- rhombohedral antimony [R-3m], (0001) in-plane biaxial strain of +2%, no out-of-plane cell relaxation: DFT-PBEsol total energy per atom referenced to zero strain 9.048 meV per atom, average in-plane normal stress (+ tensile, − compressive) 2.377 GPa